Simulation summary

Within r2SCAN, Mg3ZnSe4 [R-3m] is found to have an effective mass of electrons of 0.28 m0.
Lu3CuAg2O6 [C2/m] was studied in r2SCAN, where its effective mass of electrons equals 0.57 m0.
ScLiO2 (scandium lithium oxide) [R-3m] was studied in r2SCAN, where its effective mass of electrons equals 0.60 m0.
Within r2SCAN, SSeSnSr [Pmm2] is found to have an effective mass of electrons of 0.31 m0.
Within r2SCAN+D3(BJ), ordered Hf0.25Zr0.75F2 [R3m] is found to have an effective mass of electrons of 0.90 m0.
Within PBEsol+D3, BrCl2CsSn [Cm] is found to have an effective mass of electrons of 0.16 m0.
Within MVS, Po2Rb3SeTaTe [Cm] is found to have an effective mass of electrons of 1.02 m0.
HMgRaSb [P3m1] was studied in r2SCAN, where its effective mass of electrons equals 0.29 m0.
Within MS2, CoPS [Pmn2_1] (remark: doubtful) is found to have an effective mass of electrons of 0.84 m0.
Br2Cl4Cs2S [I4/mmm] was studied in PBEsol, where its effective mass of electrons equals 0.52 m0.
ordered AlP0.25As0.75 [Amm2] was studied in optB88-vdW, where its effective mass of electrons equals 0.31 m0.
Within r2SCAN+SOC, Al3AsBP3 [Pm] (remark: doubtful) is found to have an effective mass of electrons of 0.30 m0.
Within r2SCAN+SOC, MgSnS3 [R-3] is found to have an effective mass of electrons of 0.67 m0.
Within r2SCAN, ordered Sr0.5Ca0.5ScNO [Pm] (remark: doubtful) is found to have an effective mass of electrons of 0.51 m0.
ordered AlP0.25As0.5Sb0.25 [R3m] was studied in LDA, where its effective mass of electrons equals 0.32 m0.
Within WC, AuCl2IRb4 [P2/m] (remark: doubtful) is found to have an effective mass of electrons of 0.73 m0.